First-principles data

- Mn6W2O9 (P-31m): r²SCAN+U E_f -1.80 eV/atom
- MgAlGeN3 (P21): r2SCAN calculated E_g^dir 3.35 eV
- YMnCo2B2 (P6/mmm): r2SCAN average volume per atom 11.2 Å³/atom
- La2PtBiSb (P-6m2): HSE06 with spin-orbit coupling HSE06 separation of the Weyl nodes closest to the Fermi level 0.00 Å⁻¹, log10 conduction-band electron density (cm⁻³, HSE06, T = 300 K) 18.7
- MnV11N6 (Cm), double counting: following, bands: pbesol, kelvin: 600: PBEsol+DMFT at 600 K, paramagnetic energy gap from paramagnetic DMFT 0.0 eV, long-lived local magnetic moment (DMFT) 1.86 μ_B, instantaneous local moment (DFT+DMFT) 2.66 μ_B
- Co3Cu5 (R-3m): PBEsol E_f 0.04 eV/atom
- AuCrF3 (P4/nmm): r²SCAN+U (remark: the magnetic order is undecided) net magnetic moment μ 0.00 μ_B/atom
- vanadium pentoxide (V2O5) (C2/m): r²SCAN+rVV10 bulk modulus B 59 GPa; vs expt.: V2O5 (Pmmn): bulk modulus = 50 GPa
- ZrAsSe (Immm): r²SCAN+D4 E_f -1.30 eV/atom
- lithium iron nitride (Li3FeN2) (Ibam): HSE06 calculated E_g^dir 3.37 eV, mass density 3.11 g/cm3, formation energy ΔE_cp relative to the most competing phases -96 meV atom⁻¹
- Ca3Pm3Tl2ON (R3m): r²SCAN+rVV10 lowest zone-centre optical mode frequency -38 cm-1, maximum zone-center phonon frequency without the nonanalytic correction 412 cm-1
- Ba3Mn2Sc2Si2O5 (I4/mmm): r2SCAN (remark: the magnetic order is undecided) largest site-resolved magnetic moment 3.37 μ_B, μ_0M_s 0.30 T, Fermi-level spin polarization magnitude 26 %, E(lowest non-FM order) − E(FM) 0.0 meV per magnetic atom
- AgCuPdO2 (C2/m): r2SCAN E_f -0.51 eV/atom
- FeTa3N6 (Ia-3): r²SCAN+rVV10 calculated E_g^dir 0.18 eV
- BaCu4O5 (I4/mmm): r2SCAN largest site-resolved magnetic moment 0.50 μ_B, μ_0M_s 0.00 T, Fermi-level spin polarization magnitude 0.00 %, E(lowest non-FM order) − E(FM) -87 meV per magnetic atom
- Mn2Al5 (P63/mmc): r2SCAN elastic shear modulus 74 GPa, Young's modulus of elasticity 180 GPa